Relaxed structures from a DFT study of B at the coincidence interface of Ru(0001) with β-Si3N4(0001)

They can include metastable forms and reference structures, such as a clean host or a free molecule. Learned potentials proposed many of the starting structures, and made any amorphous part.

A periodic cell (BN96Ru150Si72), relaxed in r2SCAN with the first 67 atoms held:
319
Lattice="13.5215 0 0 -6.7608 11.71 0 0 0 24.551" pbc="T T T"
Ru 2.24 0.791 0.638
Ru 4.955 5.45 0.638
Ru -3.128 5.488 0.618
Ru -0.438 5.472 0.638
Ru 6.314 7.772 0.618
Ru -3.189 10.163 0.618
Ru 4.944 0.763 0.735
Ru -0.457 0.888 0.662
Ru -1.814 3.144 0.735
Ru 6.22 3.066 0.662
Ru 9.002 3.11 0.68
Ru 7.588 5.405 0.707
Ru -1.715 7.775 0.707
Ru 0.995 7.759 0.662
Ru 3.627 7.806 0.735
Ru -0.434 10.147 0.68
Ru -5.877 10.243 0.707
Ru 4.95 10.166 0.68
Ru 7.614 0.785 0.839
Ru 10.392 0.82 0.839
Ru 3.578 3.05 0.823
Ru 0.849 3.183 0.823
Ru 2.329 5.48 0.823
Ru -4.508 7.808 0.788
Ru 2.273 10.108 0.839
N 11.282 1.07 21.818
N 2.063 1.39 21.819
N 6.953 1.432 21.818
N 4.525 4.998 21.819
N 0.169 5.326 21.819
N 8.827 5.316 21.804
N -2.257 8.893 21.804
N 2.044 9.211 21.818
N 6.948 9.215 21.804
Si 9.543 3.704 21.879
Si -1.563 5.524 21.944
Si 5.563 6.399 21.944
Si 5.194 9.401 21.879
Si -1.219 10.318 21.879
Si -4.003 11.5 21.944
N 4.497 0.027 22.009
Si 5.221 1.648 21.953
Si -1.186 2.462 21.953
N -2.228 3.9 22.009
Si 2.723 7.603 21.953
N 4.488 7.787 22.009
N 9.013 0.001 23.216
Si 10.805 0.17 23.215
Si 7.971 1.469 23.215
N 8.974 2.833 23.203
N 2.252 3.904 23.213
Si 8.375 6.158 23.232
N -4.508 7.808 23.184
Si -2.761 8.08 23.232
Si 7.904 9.185 23.232
Si 1.502 10.075 23.215
N -0.181 10.261 23.203
N 4.724 10.329 23.203
Si 1.597 2.174 23.281
Si 4.079 4.202 23.281
Si 1.082 5.337 23.281
N -0.166 2.264 23.372
N 4.882 2.631 23.372
N -2.109 6.414 23.38
N 6.606 6.427 23.38
N 2.041 6.818 23.372
N -4.501 10.583 23.38
Ru 10.34 3.922 2.736
Ru 4.986 8.604 2.736
Ru -1.801 10.904 2.732
Ru 0.913 1.544 2.777
Ru 3.596 1.513 2.8
Ru 6.292 1.575 2.784
Ru 11.735 1.58 2.788
Ru -0.494 3.939 2.806
Ru 2.254 3.906 2.818
Ru 4.969 3.928 2.778
Ru 7.651 3.894 2.763
Ru -1.828 6.235 2.839
Ru 0.88 6.245 2.773
Ru 9.01 6.204 2.757
Ru 3.658 6.266 2.807
Ru 6.313 6.271 2.843
Ru -3.117 8.607 2.764
Ru -0.427 8.591 2.757
Ru 2.261 8.567 2.784
Ru 7.626 8.613 2.757
Ru -4.49 10.919 2.837
Ru 6.3 10.947 2.761
Ru 8.995 1.586 2.862
Ru 0.898 10.905 2.859
Ru 3.635 10.941 2.861
Ru 2.246 0.791 4.898
Ru 4.961 0.788 4.919
Ru 7.648 0.783 4.93
Ru 10.368 0.797 4.931
Ru 13.066 0.785 4.925
Ru 0.886 3.119 4.921
Ru 3.614 3.12 4.923
Ru 6.311 3.126 4.924
Ru 9.011 3.147 4.924
Ru 11.705 3.125 4.936
Ru -0.447 5.467 4.9
Ru 2.254 5.48 4.923
Ru 4.962 5.466 4.912
Ru 7.667 5.461 4.91
Ru 10.347 5.455 4.923
Ru -1.8 7.815 4.892
Ru 0.912 7.805 4.916
Ru 3.612 7.819 4.933
Ru 6.303 7.822 4.923
Ru 9.012 7.809 4.903
Ru -0.462 10.146 4.91
Ru 2.263 10.139 4.931
Ru 4.971 10.137 4.923
Ru 7.643 10.144 4.903
Ru -3.144 10.15 4.906
Ru 2.249 3.907 7.048
Ru -1.807 6.223 7.029
Ru -3.173 8.588 7.027
Ru -0.427 8.611 7.015
Ru -4.553 10.947 7.017
Ru -1.761 10.974 7.008
Ru 0.899 1.574 7.088
Ru 3.61 1.587 7.087
Ru 6.316 1.596 7.082
Ru 9.023 1.569 7.087
Ru 11.736 1.554 7.089
Ru -0.437 3.895 7.093
Ru 4.953 3.903 7.088
Ru 7.67 3.913 7.073
Ru 10.369 3.891 7.072
Ru 0.909 6.246 7.081
Ru 3.585 6.244 7.091
Ru 6.319 6.249 7.075
Ru 9.021 6.273 7.058
Ru 2.242 8.583 7.082
Ru 4.944 8.593 7.078
Ru 7.676 8.582 7.05
Ru 0.899 10.939 7.081
Ru 3.605 10.933 7.087
Ru 6.301 10.924 7.062
Ru -1.751 7.831 9.033
Ru -3.138 10.242 9.009
Ru -0.43 0.745 9.244
Ru 2.245 0.793 9.157
Ru 7.665 0.801 9.208
Ru 10.373 0.777 9.215
Ru 4.965 0.864 9.202
Ru -1.749 3.089 9.211
Ru 9.011 3.117 9.209
Ru 6.325 3.169 9.243
Ru 4.931 5.45 9.153
Ru -0.443 5.47 9.154
Ru 7.724 5.47 9.167
Ru 10.352 5.479 9.152
Ru 0.859 7.811 9.239
Ru 3.54 7.782 9.205
Ru 6.321 7.818 9.161
Ru 2.239 10.149 9.207
Ru 7.628 10.097 9.157
Ru -0.454 10.151 9.196
Ru 4.947 10.153 9.207
Ru 0.895 3.091 9.267
Ru 3.625 3.142 9.261
Ru 2.217 5.483 9.262
Ru -4.454 7.84 9.29
B -2.497 9.072 10.538
Ru -1.872 6.309 11.131
Ru 6.324 6.252 11.107
Ru -4.486 10.815 11.119
Ru 10.486 3.909 11.222
Ru 4.879 8.467 11.229
Ru -1.86 11.053 11.235
Ru 11.723 1.426 11.287
Ru 0.98 1.463 11.344
Ru 9.036 1.508 11.265
Ru 6.422 1.633 11.273
Ru 2.239 3.905 11.258
Ru 7.657 3.992 11.342
Ru 9.035 6.145 11.343
Ru 7.564 8.611 11.345
Ru 2.11 8.661 11.279
Ru 3.544 10.939 11.26
Ru 6.373 10.863 11.315
Ru 0.924 10.972 11.251
Ru 3.556 1.655 11.379
Ru -0.366 3.918 11.379
Ru 4.963 3.987 11.356
Ru 0.813 6.221 11.36
Ru 3.54 6.157 11.377
Ru -0.553 8.594 11.351
Ru -3.472 8.356 12.027
N 2.097 1.379 13.218
N 4.495 5.028 13.225
N 0.133 5.305 13.23
N 8.638 5.262 13.238
N 11.307 1.222 13.325
N 6.819 1.396 13.32
Si 5.111 1.57 13.328
Si -1.221 2.624 13.328
Si 9.372 3.709 13.312
Si -1.599 5.613 13.298
Si 5.612 6.385 13.284
Si 2.843 7.552 13.326
N 2.131 9.113 13.328
N 6.982 9.362 13.251
Si 5.275 9.535 13.311
Si -1.129 10.179 13.336
Si -4.042 11.442 13.283
N 11.13 3.994 13.363
N 4.612 7.881 13.361
N -2.244 11.586 13.357
N -2.184 8.834 13.457
N 2.242 3.902 14.518
N 9.013 0.001 14.554
Si 10.762 0.261 14.627
Si 7.914 1.387 14.628
Si 1.562 2.29 14.614
Si 3.978 4.118 14.621
Si 1.191 5.301 14.623
Si 8.259 6.187 14.647
N 9.007 7.799 14.581
Si 1.599 10.068 14.638
N -0.182 2.521 14.722
N 4.664 2.498 14.728
N 8.936 2.823 14.714
N 6.542 6.382 14.746
N 2.258 6.699 14.728
Si 7.98 9.254 14.654
N -0.151 10.244 14.744
N 4.734 10.366 14.712
N -2.052 6.387 14.789
Si -2.759 7.963 14.79
N -4.518 10.65 14.754
N 4.513 0.004 16.119
N 11.268 1.054 16.116
N 2.018 1.432 16.096
N 6.968 1.425 16.116
Si 5.218 1.626 16.144
Si -1.206 2.469 16.144
Si 9.496 3.705 16.122
N 11.261 3.887 16.123
N 4.501 4.941 16.1
N 0.225 5.335 16.109
N 8.773 5.323 16.096
Si 5.527 6.381 16.147
Si 2.738 7.612 16.145
N 4.494 7.815 16.114
N 2.041 9.229 16.123
N 6.979 9.247 16.103
Si 5.216 9.436 16.121
Si -1.2 10.284 16.148
Si -4.008 11.534 16.15
Si -1.534 5.495 16.171
N -2.244 8.851 16.189
N 9.013 0.001 17.532
Si 10.77 0.194 17.54
Si 7.964 1.424 17.54
Si 1.537 2.287 17.539
N 2.252 3.902 17.525
Si 4.007 4.092 17.541
Si 1.211 5.328 17.545
Si 8.289 6.186 17.535
N 9.012 7.802 17.528
Si 7.971 9.237 17.538
Si 1.545 10.092 17.547
N -0.221 2.457 17.582
N 4.739 2.484 17.583
N 8.993 2.864 17.558
N -2.02 6.372 17.603
N 6.528 6.36 17.578
N 2.236 6.767 17.585
Si -2.751 7.984 17.592
N -0.216 10.27 17.577
N 4.741 10.292 17.558
N -4.523 10.679 17.583
N 4.502 0.002 19.034
N 11.286 1.034 18.982
N 2.016 1.423 18.983
N 6.979 1.451 18.983
Si 5.219 1.62 19.028
Si -1.208 2.472 19.028
Si 9.511 3.712 18.992
N -2.252 3.899 19.036
N 4.518 4.939 18.984
N 0.223 5.345 18.99
N 8.772 5.322 18.97
Si -1.537 5.51 19.038
Si 5.545 6.378 19.024
Si 2.746 7.615 19.029
N 4.505 7.804 19.03
N -2.238 8.842 19.005
N 2.015 9.224 18.987
N 6.981 9.253 18.973
Si 5.218 9.421 18.992
Si -1.212 10.288 19.006
Si -4.014 11.523 19.026
N 9.014 0.001 20.44
Si 10.776 0.181 20.409
Si 7.975 1.437 20.409
Si 1.539 2.286 20.419
N 9.016 2.865 20.422
N 2.253 3.903 20.443
Si 4.011 4.094 20.42
Si 1.211 5.33 20.422
Si 8.294 6.192 20.399
N 9.011 7.805 20.421
Si -2.756 7.987 20.417
Si 7.975 9.234 20.401
Si 1.53 10.095 20.411
N -0.228 10.285 20.428
N 4.732 10.274 20.421
N -0.216 2.461 20.471
N 4.735 2.486 20.471
N -2.034 6.378 20.475
N 6.538 6.373 20.466
N 2.24 6.762 20.472
N -4.514 10.666 20.468

A periodic cell (BN96Ru150Si72), relaxed in r2SCAN with the first 67 atoms held:
319
Lattice="13.5215 0 0 -6.7608 11.71 0 0 0 24.551" pbc="T T T"
Ru 2.24 0.791 0.638
Ru 4.955 5.45 0.638
Ru -3.128 5.488 0.618
Ru -0.438 5.472 0.638
Ru 6.314 7.772 0.618
Ru -3.189 10.163 0.618
Ru 4.944 0.763 0.735
Ru -0.457 0.888 0.662
Ru -1.814 3.144 0.735
Ru 6.22 3.066 0.662
Ru 9.002 3.11 0.68
Ru 7.588 5.405 0.707
Ru -1.715 7.775 0.707
Ru 0.995 7.759 0.662
Ru 3.627 7.806 0.735
Ru -0.434 10.147 0.68
Ru -5.877 10.243 0.707
Ru 4.95 10.166 0.68
Ru 7.614 0.785 0.839
Ru 10.392 0.82 0.839
Ru 3.578 3.05 0.823
Ru 0.849 3.183 0.823
Ru 2.329 5.48 0.823
Ru -4.508 7.808 0.788
Ru 2.273 10.108 0.839
N 11.282 1.07 21.818
N 2.063 1.39 21.819
N 6.953 1.432 21.818
N 4.525 4.998 21.819
N 0.169 5.326 21.819
N 8.827 5.316 21.804
N -2.257 8.893 21.804
N 2.044 9.211 21.818
N 6.948 9.215 21.804
Si 9.543 3.704 21.879
Si -1.563 5.524 21.944
Si 5.563 6.399 21.944
Si 5.194 9.401 21.879
Si -1.219 10.318 21.879
Si -4.003 11.5 21.944
N 4.497 0.027 22.009
Si 5.221 1.648 21.953
Si -1.186 2.462 21.953
N -2.228 3.9 22.009
Si 2.723 7.603 21.953
N 4.488 7.787 22.009
N 9.013 0.001 23.216
Si 10.805 0.17 23.215
Si 7.971 1.469 23.215
N 8.974 2.833 23.203
N 2.252 3.904 23.213
Si 8.375 6.158 23.232
N -4.508 7.808 23.184
Si -2.761 8.08 23.232
Si 7.904 9.185 23.232
Si 1.502 10.075 23.215
N -0.181 10.261 23.203
N 4.724 10.329 23.203
Si 1.597 2.174 23.281
Si 4.079 4.202 23.281
Si 1.082 5.337 23.281
N -0.166 2.264 23.372
N 4.882 2.631 23.372
N -2.109 6.414 23.38
N 6.606 6.427 23.38
N 2.041 6.818 23.372
N -4.501 10.583 23.38
Ru 10.339 3.921 2.736
Ru 4.982 8.601 2.732
Ru -1.806 10.9 2.735
Ru 0.913 1.543 2.777
Ru 3.592 1.509 2.806
Ru 6.288 1.568 2.788
Ru 11.734 1.582 2.785
Ru -0.496 3.941 2.807
Ru 2.25 3.906 2.82
Ru 4.964 3.924 2.779
Ru 7.646 3.89 2.759
Ru -1.829 6.236 2.844
Ru 0.875 6.247 2.781
Ru 9.009 6.202 2.756
Ru 3.652 6.265 2.807
Ru 6.309 6.269 2.839
Ru -3.118 8.609 2.756
Ru -0.434 8.587 2.764
Ru 2.252 8.566 2.784
Ru 7.622 8.612 2.752
Ru -4.489 10.916 2.84
Ru 6.299 10.949 2.759
Ru 8.989 1.583 2.86
Ru 0.891 10.902 2.861
Ru 3.63 10.94 2.864
Ru 2.242 0.778 4.908
Ru 4.951 0.772 4.933
Ru 7.635 0.774 4.938
Ru 10.361 0.794 4.924
Ru 13.062 0.789 4.919
Ru 0.879 3.117 4.928
Ru 3.608 3.114 4.927
Ru 6.3 3.12 4.925
Ru 9.008 3.148 4.919
Ru 11.7 3.126 4.932
Ru -0.46 5.468 4.912
Ru 2.244 5.479 4.928
Ru 4.953 5.464 4.907
Ru 7.657 5.457 4.902
Ru 10.347 5.453 4.919
Ru -1.808 7.816 4.902
Ru 0.896 7.806 4.931
Ru 3.59 7.815 4.931
Ru 6.301 7.812 4.911
Ru 9.006 7.805 4.901
Ru -3.151 10.145 4.922
Ru -0.477 10.142 4.926
Ru 2.255 10.135 4.926
Ru 4.968 10.134 4.916
Ru 7.653 10.146 4.897
Ru 2.24 3.907 7.048
Ru 9.004 6.259 7.046
Ru -3.183 8.582 7.041
Ru 4.928 8.556 7.023
Ru 7.665 8.574 7.042
Ru 6.323 10.946 7.025
Ru 0.881 1.567 7.095
Ru 3.591 1.583 7.094
Ru 6.294 1.583 7.089
Ru 8.991 1.572 7.052
Ru 11.738 1.556 7.07
Ru -0.45 3.891 7.099
Ru 4.938 3.902 7.086
Ru 7.657 3.903 7.061
Ru 10.365 3.885 7.073
Ru 0.895 6.246 7.095
Ru 3.569 6.244 7.094
Ru 6.306 6.24 7.077
Ru -1.816 6.253 7.079
Ru -0.464 8.594 7.061
Ru 2.228 8.588 7.104
Ru -4.519 10.929 7.078
Ru -1.805 10.941 7.072
Ru 0.892 10.927 7.089
Ru 3.589 10.924 7.079
Ru 10.346 0.801 9.135
Ru 10.331 5.463 9.146
Ru 6.294 7.818 9.139
Ru -1.849 7.86 9.147
Ru 5.004 10.107 9.085
Ru 7.615 10.098 9.144
Ru 2.226 0.803 9.166
Ru 4.929 0.849 9.197
Ru 7.639 0.782 9.188
Ru -1.768 3.06 9.227
Ru 8.998 3.104 9.203
Ru 6.299 3.163 9.232
Ru -0.449 5.459 9.161
Ru 4.919 5.454 9.156
Ru 7.7 5.454 9.159
Ru 3.52 7.786 9.222
Ru 8.991 7.799 9.233
Ru -3.174 10.133 9.152
Ru -0.462 10.145 9.209
Ru 2.247 10.172 9.242
Ru 13.053 0.743 9.264
Ru 0.878 3.089 9.268
Ru 3.613 3.142 9.264
Ru 2.204 5.484 9.264
Ru 0.836 7.803 9.252
B 4.122 11.04 10.621
Ru -1.868 6.27 11.111
Ru 6.325 6.29 11.106
Ru -4.548 10.881 11.116
Ru 10.467 3.902 11.226
Ru 4.863 8.511 11.242
Ru -1.896 11.039 11.205
Ru 11.604 1.312 11.349
Ru 8.947 1.496 11.257
Ru 6.367 1.647 11.259
Ru 2.232 3.91 11.259
Ru 7.688 3.961 11.293
Ru 9.011 6.178 11.312
Ru -3.146 8.636 11.305
Ru -0.592 8.551 11.341
Ru 2.08 8.64 11.298
Ru 7.58 8.585 11.309
Ru 6.375 10.85 11.347
Ru 0.779 11.018 11.288
Ru 0.936 1.504 11.371
Ru 3.527 1.662 11.391
Ru -0.379 3.875 11.37
Ru 4.956 3.994 11.355
Ru 0.797 6.217 11.36
Ru 3.529 6.163 11.384
Ru 3.093 10.883 12.268
N 2.11 1.399 13.228
N 4.518 5.044 13.225
N 0.16 5.309 13.223
N 8.694 5.301 13.242
N -2.128 8.78 13.217
N 7.019 9.387 13.232
N 6.825 1.383 13.316
Si 5.113 1.554 13.323
Si -1.168 2.618 13.329
Si 9.399 3.74 13.316
Si -1.574 5.594 13.281
Si 5.646 6.393 13.287
Si 2.906 7.573 13.305
N 2.271 9.224 13.332
Si -1.117 10.177 13.294
Si -4.038 11.455 13.282
N 11.387 1.208 13.397
N 11.165 3.976 13.361
N 4.66 7.897 13.373
Si 5.312 9.548 13.358
N -2.24 11.564 13.357
N 9.063 0.003 14.523
N 2.27 3.928 14.522
Si 7.929 1.413 14.608
Si 1.591 2.313 14.627
Si 4.006 4.125 14.616
Si 1.215 5.327 14.611
Si 8.299 6.218 14.646
N -4.489 7.82 14.58
Si -2.735 7.983 14.631
Si 8.012 9.255 14.646
Si 10.838 0.26 14.689
N -0.149 2.544 14.741
N 4.68 2.499 14.722
N 8.954 2.838 14.708
N -2.031 6.401 14.743
N 6.573 6.39 14.75
N 2.26 6.759 14.704
Si 1.592 10.075 14.679
N -0.143 10.222 14.719
N 4.804 10.374 14.78
N -4.5 10.66 14.751
N 4.534 0.008 16.112
N 2.042 1.443 16.104
N 6.995 1.424 16.104
Si 5.238 1.629 16.137
Si 9.515 3.721 16.121
N -2.242 3.906 16.115
N 4.522 4.948 16.096
N 8.797 5.337 16.097
N 0.245 5.359 16.094
Si -1.518 5.522 16.141
Si 5.554 6.384 16.148
Si 2.763 7.623 16.146
N 4.518 7.818 16.127
N -2.232 8.851 16.091
N 2.055 9.24 16.136
N 7.01 9.239 16.107
Si -1.196 10.277 16.125
Si -3.99 11.54 16.148
N 11.297 1.073 16.158
Si -1.181 2.495 16.154
Si 5.259 9.429 16.161
N 9.029 0.006 17.522
Si 7.981 1.433 17.536
Si 1.553 2.296 17.545
N 2.267 3.911 17.522
Si 4.023 4.098 17.536
Si 1.222 5.337 17.538
Si 8.309 6.195 17.534
N -4.491 7.808 17.527
Si -2.736 7.997 17.529
Si 7.995 9.238 17.54
Si 10.79 0.197 17.564
N -0.203 2.475 17.594
N 4.758 2.49 17.576
N 9.008 2.873 17.554
N -2.001 6.388 17.577
N 6.546 6.363 17.583
N 2.252 6.774 17.579
Si 1.55 10.099 17.558
N -0.21 10.268 17.56
N 4.759 10.295 17.581
N -4.505 10.684 17.581
N 4.513 0.008 19.029
N 11.296 1.042 18.997
N 2.027 1.428 18.987
N 6.99 1.454 18.976
Si 5.229 1.625 19.024
Si -1.199 2.483 19.034
Si 9.521 3.719 18.992
N -2.244 3.909 19.03
N 4.528 4.942 18.983
N 8.784 5.328 18.972
N 0.231 5.354 18.98
Si -1.529 5.524 19.022
Si 5.557 6.379 19.025
Si 2.757 7.617 19.03
N 4.515 7.805 19.036
N -2.231 8.846 18.968
N 2.021 9.227 18.99
N 6.995 9.254 18.973
Si 5.233 9.42 19.007
Si -1.208 10.289 18.993
Si -4.003 11.528 19.027
N 9.016 0.002 20.437
Si 10.779 0.182 20.415
Si 7.978 1.439 20.409
Si 1.543 2.29 20.421
N 9.021 2.868 20.419
N 2.257 3.907 20.441
Si 4.015 4.096 20.417
Si 1.211 5.333 20.42
Si 8.301 6.197 20.4
N -4.503 7.808 20.42
Si -2.748 7.994 20.397
Si 7.982 9.235 20.403
Si 1.53 10.096 20.414
N -0.228 10.284 20.422
N 4.735 10.276 20.426
N -0.211 2.467 20.476
N 4.741 2.488 20.468
N -2.025 6.384 20.465
N 6.545 6.375 20.469
N 2.243 6.764 20.47
N -4.507 10.668 20.467

A periodic cell (BN96Ru150Si72), relaxed in r2SCAN with the first 67 atoms held:
319
Lattice="13.5215 0 0 -6.7608 11.71 0 0 0 24.551" pbc="T T T"
Ru 2.24 0.791 0.638
Ru 4.955 5.45 0.638
Ru -3.128 5.488 0.618
Ru -0.438 5.472 0.638
Ru 6.314 7.772 0.618
Ru -3.189 10.163 0.618
Ru 4.944 0.763 0.735
Ru -0.457 0.888 0.662
Ru -1.814 3.144 0.735
Ru 6.22 3.066 0.662
Ru 9.002 3.11 0.68
Ru 7.588 5.405 0.707
Ru -1.715 7.775 0.707
Ru 0.995 7.759 0.662
Ru 3.627 7.806 0.735
Ru -0.434 10.147 0.68
Ru -5.877 10.243 0.707
Ru 4.95 10.166 0.68
Ru 7.614 0.785 0.839
Ru 10.392 0.82 0.839
Ru 3.578 3.05 0.823
Ru 0.849 3.183 0.823
Ru 2.329 5.48 0.823
Ru -4.508 7.808 0.788
Ru 2.273 10.108 0.839
N 11.282 1.07 21.818
N 2.063 1.39 21.819
N 6.953 1.432 21.818
N 4.525 4.998 21.819
N 0.169 5.326 21.819
N 8.827 5.316 21.804
N -2.257 8.893 21.804
N 2.044 9.211 21.818
N 6.948 9.215 21.804
Si 9.543 3.704 21.879
Si -1.563 5.524 21.944
Si 5.563 6.399 21.944
Si 5.194 9.401 21.879
Si -1.219 10.318 21.879
Si -4.003 11.5 21.944
N 4.497 0.027 22.009
Si 5.221 1.648 21.953
Si -1.186 2.462 21.953
N -2.228 3.9 22.009
Si 2.723 7.603 21.953
N 4.488 7.787 22.009
N 9.013 0.001 23.216
Si 10.805 0.17 23.215
Si 7.971 1.469 23.215
N 8.974 2.833 23.203
N 2.252 3.904 23.213
Si 8.375 6.158 23.232
N -4.508 7.808 23.184
Si -2.761 8.08 23.232
Si 7.904 9.185 23.232
Si 1.502 10.075 23.215
N -0.181 10.261 23.203
N 4.724 10.329 23.203
Si 1.597 2.174 23.281
Si 4.079 4.202 23.281
Si 1.082 5.337 23.281
N -0.166 2.264 23.372
N 4.882 2.631 23.372
N -2.109 6.414 23.38
N 6.606 6.427 23.38
N 2.041 6.818 23.372
N -4.501 10.583 23.38
Ru 10.334 3.92 2.737
Ru 4.975 8.606 2.732
Ru -1.813 10.902 2.733
Ru 0.904 1.546 2.779
Ru 3.585 1.51 2.802
Ru 6.279 1.57 2.784
Ru 11.727 1.582 2.787
Ru -0.501 3.944 2.801
Ru 2.244 3.908 2.818
Ru 4.956 3.928 2.773
Ru 7.641 3.892 2.753
Ru -1.836 6.239 2.843
Ru 0.865 6.248 2.778
Ru 8.999 6.207 2.758
Ru 3.644 6.269 2.806
Ru 6.301 6.274 2.835
Ru -3.125 8.612 2.753
Ru -0.441 8.589 2.764
Ru 2.246 8.57 2.785
Ru 7.616 8.617 2.752
Ru -4.499 10.921 2.84
Ru 6.292 10.951 2.759
Ru 8.985 1.585 2.858
Ru 0.883 10.902 2.859
Ru 3.622 10.942 2.86
Ru 2.228 0.783 4.905
Ru 4.939 0.775 4.931
Ru 7.624 0.78 4.921
Ru 10.349 0.799 4.926
Ru 13.046 0.789 4.92
Ru 0.865 3.121 4.92
Ru 3.592 3.118 4.922
Ru 6.281 3.121 4.911
Ru 8.997 3.145 4.916
Ru 11.689 3.127 4.934
Ru -0.474 5.475 4.911
Ru 2.228 5.485 4.921
Ru 4.936 5.469 4.899
Ru 7.638 5.465 4.897
Ru 10.335 5.461 4.904
Ru -1.82 7.821 4.904
Ru 0.881 7.812 4.931
Ru 3.586 7.822 4.928
Ru 6.279 7.829 4.907
Ru 8.99 7.818 4.901
Ru -0.492 10.145 4.921
Ru 2.24 10.141 4.932
Ru 4.952 10.142 4.918
Ru -3.164 10.152 4.917
Ru 7.628 10.159 4.902
Ru 2.222 3.916 7.04
Ru 7.635 3.9 7.007
Ru 8.983 6.271 7.015
Ru -3.187 8.598 7.026
Ru 7.633 8.597 7.03
Ru 0.868 1.577 7.093
Ru 3.573 1.59 7.086
Ru 6.275 1.583 7.074
Ru 8.986 1.565 7.069
Ru 11.7 1.559 7.084
Ru -0.469 3.906 7.079
Ru 4.911 3.907 7.068
Ru 10.345 3.894 7.055
Ru -1.83 6.265 7.074
Ru 0.868 6.253 7.091
Ru 3.546 6.255 7.082
Ru 6.264 6.262 7.05
Ru -0.487 8.602 7.072
Ru 2.201 8.589 7.091
Ru 4.902 8.603 7.065
Ru -4.547 10.943 7.078
Ru -1.828 10.947 7.068
Ru 0.863 10.935 7.083
Ru 3.567 10.933 7.084
Ru 6.267 10.938 7.058
Ru 7.64 5.442 9.066
Ru 4.88 5.455 9.131
Ru 10.299 5.479 9.115
Ru 6.27 7.837 9.131
Ru -3.2 10.145 9.147
Ru 7.572 10.129 9.143
Ru 2.212 0.821 9.16
Ru 7.618 0.797 9.188
Ru 10.321 0.781 9.196
Ru 13.049 0.77 9.239
Ru 4.916 0.861 9.201
Ru -1.789 3.116 9.19
Ru 8.978 3.137 9.178
Ru 6.274 3.167 9.196
Ru -0.485 5.476 9.174
Ru 3.501 7.784 9.219
Ru -1.866 7.859 9.176
Ru 8.977 7.857 9.165
Ru -0.486 10.159 9.215
Ru 2.191 10.151 9.224
Ru 4.907 10.168 9.207
Ru 0.861 3.105 9.255
Ru 3.587 3.149 9.26
Ru 2.178 5.497 9.262
Ru 0.815 7.817 9.252
Ru 6.3 6.262 11.072
Ru 8.792 6.371 11.14
Ru -4.566 10.909 11.118
Ru 8.968 1.556 11.231
Ru 10.382 3.861 11.249
Ru 7.631 3.962 11.207
Ru -1.924 6.293 11.21
Ru 4.864 8.501 11.228
Ru -1.922 11.052 11.206
Ru 11.657 1.443 11.255
Ru 6.376 1.666 11.258
Ru -0.416 3.887 11.318
Ru 2.203 3.921 11.252
Ru 4.946 3.999 11.347
Ru 0.78 6.222 11.348
Ru 7.562 8.628 11.3
Ru -3.178 8.668 11.314
Ru 2.098 8.663 11.3
Ru 3.493 10.95 11.254
Ru 6.325 10.907 11.31
Ru 0.875 10.998 11.275
Ru 0.911 1.539 11.408
Ru 3.517 1.668 11.386
Ru 3.496 6.174 11.388
Ru -0.599 8.581 11.354
B 10.068 5.742 12.465
N 2.149 1.391 13.227
N 4.556 5.025 13.229
N 0.271 5.315 13.238
N -2.085 8.774 13.211
N 11.404 1.129 13.319
N 6.875 1.353 13.308
Si 5.158 1.537 13.319
Si -1.054 2.468 13.317
Si -1.438 5.53 13.346
Si 5.706 6.357 13.28
Si 2.928 7.535 13.342
N 2.202 9.087 13.333
N 7.067 9.312 13.253
Si 5.368 9.497 13.323
Si -1.084 10.181 13.296
Si -4.008 11.446 13.28
Si 9.549 3.615 13.374
N -2.176 3.859 13.398
N 4.695 7.853 13.366
N -2.211 11.558 13.352
N 9.115 5.329 13.481
Si 10.823 0.219 14.628
Si 7.964 1.357 14.629
Si 1.651 2.283 14.644
N 2.322 3.893 14.551
Si 4.054 4.103 14.621
Si 1.286 5.297 14.647
N -4.41 7.825 14.621
Si -2.647 7.972 14.644
Si 1.65 10.044 14.633
N 2.308 11.686 14.553
N -0.089 2.47 14.75
N 4.727 2.478 14.718
N 6.665 6.329 14.74
N 2.343 6.69 14.747
Si 8.062 9.242 14.657
N -0.105 10.219 14.712
N 4.797 10.33 14.714
N 8.99 2.8 14.754
Si 8.408 6.239 14.761
N -1.913 6.396 14.774
N -4.466 10.655 14.751
N 11.317 1.041 16.111
N 2.095 1.425 16.121
N 7.018 1.409 16.115
Si 5.269 1.613 16.142
Si -1.152 2.457 16.144
N -2.203 3.885 16.128
N 4.577 4.924 16.099
N 0.292 5.316 16.114
Si 5.61 6.357 16.142
N 4.571 7.792 16.116
N -2.182 8.841 16.102
N 2.093 9.214 16.126
N 7.04 9.232 16.1
Si 5.281 9.417 16.124
Si -1.147 10.271 16.121
N -2.191 11.702 16.114
Si 9.553 3.7 16.162
N 8.846 5.322 16.178
Si -1.464 5.5 16.174
Si 2.809 7.601 16.158
Si -3.949 11.523 16.155
Si 10.811 0.184 17.535
Si 8.004 1.412 17.547
N 2.301 3.895 17.535
Si 4.057 4.084 17.539
N -4.466 7.802 17.541
Si -2.706 7.989 17.534
Si 8.015 9.231 17.543
Si 1.583 10.082 17.544
N 2.293 11.701 17.532
Si 1.583 2.281 17.55
N -0.179 2.449 17.59
N 4.783 2.476 17.577
N 9.033 2.853 17.581
Si 1.261 5.319 17.557
Si 8.336 6.189 17.586
N -1.97 6.378 17.59
N 6.576 6.355 17.595
N 2.286 6.758 17.593
N -0.178 10.26 17.563
N 4.782 10.282 17.551
N -4.478 10.671 17.585
N 11.313 1.03 18.98
N 2.044 1.417 18.996
N 7.005 1.442 18.981
Si 5.246 1.615 19.027
Si -1.181 2.47 19.027
Si 9.539 3.708 19.012
N -2.225 3.9 19.037
N 4.549 4.935 18.985
N 0.25 5.342 18.988
N 8.804 5.318 19.007
Si -1.51 5.515 19.034
Si 5.57 6.377 19.026
Si 2.773 7.612 19.038
N 4.53 7.802 19.035
N -2.212 8.841 18.972
N 2.038 9.219 18.991
N 7.008 9.251 18.97
Si 5.245 9.418 18.992
Si -1.186 10.283 18.99
Si -3.985 11.519 19.031
N -2.231 11.709 19.031
Si 10.789 0.18 20.406
Si 7.987 1.431 20.415
Si 1.55 2.286 20.422
N 9.031 2.858 20.429
N 2.266 3.902 20.446
Si 4.024 4.092 20.417
Si 1.223 5.328 20.428
Si 8.305 6.199 20.414
N -4.496 7.808 20.424
Si -2.741 7.993 20.397
Si 7.987 9.234 20.405
Si 1.539 10.093 20.41
N -0.218 10.281 20.426
N 4.745 10.273 20.416
N 2.265 11.708 20.44
N -0.204 2.461 20.476
N 4.749 2.484 20.466
N -2.017 6.382 20.467
N 6.55 6.377 20.474
N 2.252 6.759 20.475
N -4.5 10.664 20.469
